Simulation summary

ZnSn₃O₄ (P4mm) by LDA -> effective mass of electrons 0.44 m_e